hexagonal CeNi<sub>5</sub> (P6/mmm) / r2SCAN meta-GGA / formation energy per atom: -0.30 eV per atom [experiment: formation enthalpy = -199 kJ/mol (CaCu5 type)]
Mo3Be2 (P4/mbm) / r2SCAN meta-GGA / formation energy per atom: -0.19 eV per atom